First-principles data

Within rev-vdW-DF2, Nb substitutional at the Sn site of freestanding single-layer 1T-SnS₂ (remark: such values missed their lab check) is found to have a transition level above valence band (+1/0) of 0.75 eV, a transition level below conduction band (+1/0) of 0.74 eV, a transition level relative to the vacuum level (+1/0) of -6.20 eV, a transition level above valence band (0/-1) of 1.46 eV, a transition level below conduction band (0/-1) of 0.02 eV and a transition level relative to the vacuum level (0/-1) of -5.48 eV.